Calculated properties

According to MACE-MPA-0 (machine-learned potential), CsMg4Sb3 (P4/mmm) (at 2 GPa) has a lowest zone-center optical phonon frequency (negative if imaginary) of 47.00 cm-1.